First-principles data

rhombohedral C<sub>2</sub>O<sub>3</sub>Zr<sub>5</sub> [R-3m] by LDA => density of states N(E) averaged over approximately E<sub>F</sub> ± 0.2 eV 0.391 states/eV per atom
orthorhombic CHfN<sub>4</sub>Nb<sub>3</sub>Zr [Imm2], -3% biaxial strain parallel to (001) by LDA => density of states N(E) averaged over approximately E<sub>F</sub> ± 0.2 eV 0.362 states/eV per atom
TiSSe, sheet, on the lattice of MoSSe by GGA-PBEsol => density of states N(E) averaged over approximately E<sub>F</sub> ± 0.2 eV 0.449 states/eV per atom
orthorhombic CGe<sub>2</sub>Si<sub>2</sub>Sn [Imm2], +1.2% biaxial strain parallel to (010) by GGA-PBE => density of states N(E) averaged over approximately E<sub>F</sub> ± 0.2 eV 0.019 states/eV per atom, strain energy 3.102 meV/atom, average in-plane normal stress (+ tensile, − compressive) 2.163 GPa
orthorhombic RuTiS<sub>4</sub> (ruthenium titanium sulfide) [Cmmm] by GGA-PBE => density of states N(E) averaged over approximately E<sub>F</sub> ± 0.2 eV 0.620 states/eV per atom
tetragonal tungsten silicide by GGA-PBE => density of states N(E) averaged over approximately E<sub>F</sub> ± 0.2 eV 0.095 states/eV per atom
YTiO3 [Pm-3m] by LAK => density of states N(E) averaged over approximately E<sub>F</sub> ± 0.2 eV 0.406 states/eV per atom
tetragonal intermetallic Fe<sub>2</sub>Co<sub>5</sub>Ni [P4/mmm] by r²SCAN => density of states N(E) averaged over approximately E<sub>F</sub> ± 0.2 eV 0.855 states/eV per atom, spin polarization ratio near the Fermi energy -71.75 %, max. atomic spin moment m<sub>s</sub> 2.751 Bohr magnetons